Calculated properties

* clean Co(0001) surface, surface Co atom (bonded to 9 Co, and to O of the adsorbate; 0.1 Å above the adsorbate-free surface's top heavy atom; one of 3 alike) beside adsorbed atomic O, at a coverage of 1.19/nm²: r²SCAN ΔSCF on r²SCAN+rVV10 geometries (remark: about the mean of a spin-split line) Co 2p3/2 BE shift from the substrate signal 0.03 eV, Co 2p3/2 initial-state shift vs. the substrate line 0.00 eV, final-state contribution to the Co 2p3/2 core-level shift relative to the substrate peak 0.03 eV